- Ru (P63/mmc, No. 194), hop of a single Hf impurity into an adjacent Ru vacancy, 2.64 Å hop along (0.33, 0.67, 0.5) in fractional coordinates: RPBE + a wind-force scattering model (remark: the same calculation in r2SCAN missed its lab check; its sign is often wrong in transition metals) wind effective charge–resistivity product K for current along the hop direction (negative if the atom is pushed with the electrons) 82 uOhm cm
- Ir (Fm-3m, No. 225), hop of a single Pd impurity into an adjacent Ir vacancy, 2.72 Å hop along (0, 0.5, 0.5) in fractional coordinates: RPBE + a wind-force scattering model (remark: the same calculation in r2SCAN missed its lab check; the calculated sign isn't robust; its sign is often wrong in transition metals) wind effective charge–resistivity product K for current along the hop direction (negative if the atom is pushed with the electrons) -8 uOhm cm